1. YMgPt2Ge2 (P-3m1, no. 164): DFT (r2SCAN) density of electronic states at εF 0.38 per eV per atom